Simulation summary

Task: estimate the PBEsol result for Ga3As2Sb (space group P3m1).
Answer: heat of formation -0.22 eV per atom

Q: What does optB88-vdW give for α-SnO (space group P4/nmm) (+1% biaxial strain in the (001) plane)?
A: The wavenumber of the lowest-lying optical phonon at the Brillouin zone centre (negative if imaginary) is 95.15 cm⁻¹.

Q: What does PBE give for ZrSi3C2Ge2 (space group P3m1)?
A: The near-Fermi-level density of states (DOS, window half-width ≈ 0.2 eV) is 0.332 states/eV per atom.

Task: estimate the revPBE result for Sn2Cu2AuAg3 (space group Pm).
Answer: near-Fermi-level density of states (DOS, window half-width ≈ 0.2 eV) 0.265 states/eV per atom

Task: estimate the PET-OMAD-S (machine-learned potential) result for HgBe7Se6Te2 (space group Amm2).
Answer: wavenumber of the lowest-lying optical phonon at the Brillouin zone centre (negative if imaginary) 29.56 cm⁻¹

Q: What does GW (G0W0@PBE) give for PdCs2C2 (space group P-3m1)?
A: The computed Eg (direct) is 2.433 eV.

Task: estimate the SevenNet-l3i5 (machine-learned potential) result for Ga3N2As (space group I-4m2) (remark: doubtful: it relaxed to a cell whose proportions differ from the given one's by over 8%).
Answer: heat of formation -0.17 eV per atom

Q: What does MACE-MPA-0 (machine-learned potential) give for ZrAl2SrO6 (space group P-3m1)?
A: The wavenumber of the lowest-lying optical phonon at the Brillouin zone centre (negative if imaginary) is 95.36 cm⁻¹.

Task: estimate the PBE result for HfZrAs2P2 (space group Pm) (-1.2% uniaxial strain along [100]).
Answer: cell length a 6.597 Å, cell parameter along the b axis 3.624 Å, lattice constant c 8.946 Å, volumetric mass density 7.478 g/cm³, mean NN distance 2.644 Å and minimum distance from As to its nearest neighbors 2.561 Å

Task: estimate the vdW-DF result for Hf2LaKO6 (space group P4/mmm) (remark: doubtful).
Answer: harmonic mean of the directional hole effective masses 1.637 m0

Q: What does PBEsol give for InGaAsSb (space group R3m) (+0.75% uniaxial strain along [11-20])?
A: The E(ε) − E(0) is 0.342 meV atom⁻¹ and the uniaxial stress (tension positive) is 0.539 GPa.

Task: estimate the PBEsol result for ordered AlP0.375As0.625 (space group R3m) ((0001) plane strained biaxially by -1%).
Answer: mean atomic volume 21.7 Å^3/atom

Q: What does GLLB-SC give for scandium fluoride (ScF3) (space group R-3c)?
A: The computed band gap is 11.08 eV.

Task: estimate the PBE result for TiMo (space group Cmmm).
Answer: near-Fermi-level density of states (DOS, window half-width ≈ 0.2 eV) 1.223 states/eV per atom and mean carrier speed at the Fermi energy 4.362 10⁵ m/s

Q: What does r2SCAN give for Ru3LaSi2 (space group P6/mmm) (remark: doubtful: it includes the strain energy of another functional's geometry)?
A: The heat of formation is -0.66 eV per atom.

Task: estimate the PBE result for RuMoN2 (space group Pnnm) (remark: doubtful: the cells may differ in a second way, such as a distortion that only some of them made, so their differences needn't come from the stated change).
Answer: volumetric mass density 9.391 g/cm³ and mean NN distance 2.156 Å